## Pb4SnSe4Te (R3m)
SevenNet-0 (machine-learned potential) results
B0: 40 GPa

## Y2Sc2InN5 (I4/mmm)
PBE results
B0: 166 GPa

## K4TaBiSb2O12 (I4/mmm)
SevenNet-l3i5 (machine-learned potential) results
B0: 119 GPa

## Ba2NaAgCu2O4 (P-1)
MACE-MPA-0 (machine-learned potential) results
B0: 41 GPa